{"compound": "EuNi2Ga", "space_group": "No. 194", "method": "r²SCAN", "volume [Å³ per atom]": 18.2}
{"compound": "ZrTiAs2Se2", "space_group": "No. 44", "method": "PBEsol", "volume [Å³ per atom]": 18.7}
{"compound": "Ca2Hg6S5Se3", "space_group": "No. 156", "method": "PBEsol", "volume [Å³ per atom]": 27.9}
{"compound": "C8H12S4", "space_group": "No. 2", "system": "3 GPa", "method": "rVV10", "volume [Å³ per atom]": 9.4}